First-principles data

Calculations on LiPd2In (Fm-3m, no. 225) with DFT (PBEsol) yield a V/N of 15.2 Å³/atom. Calculations on Ba2PdPtH8 (C2/m, no. 12) with SCAN+rVV10 yield a V/N of 13.9 Å³/atom.